First-principles data

Within DFT-PBEsol, CdIn₂ (Fm-3m) (remark: doubtful) is found to have a mean carrier speed at the Fermi energy of 12.63 10⁵ m/s.
Within HSE06@PBE, lithium formate monohydrate (LiCH₃O₃) (-0.5% biaxial strain in the (001) plane) is found to have a theoretical band gap of 7.23 eV.
Within DFT-PBE, pyrochlore Pb2Ta2O7 (Fd-3m) is found to have an enthalpy of formation of -2.27 eV per atom.
ordered Cd₀.₅Zn₀.₅Te (P3m1) (+0.8% uniaxial strain along [1-100]) was studied in DFT-PBEsol, where its directional harmonic mean hole mass ⟨1/mh*⟩⁻¹ equals 0.179 m_0, its elastic strain energy equals 0.251 meV per atom and its σ_uniaxial (tensile > 0) equals 0.382 GPa.
Within DFT-PBEsol, In3NAsSb (P3m1) (at 1.5 GPa) is found to have a relative volume variation of -2.471 %.
Within DFT-PBE, Ba₂ZrTaO₆ (P4/mmm) is found to have an enthalpy of formation of -3.07 eV per atom.
Within r²SCAN+SOC, YPtSb (F-43m) (+1% biaxial strain in the (001) plane) is found to have a frequency of the lowest Γ-point optical mode (negative values denote imaginary frequencies) of 121.4 cm^-1.
ordered FeS₀.₅Se₀.₅ (P2₁/m) (-2% uniaxial strain along [100]) was studied in DFT-PBEsol, where its net spin moment equals 0.01 μ_B/atom.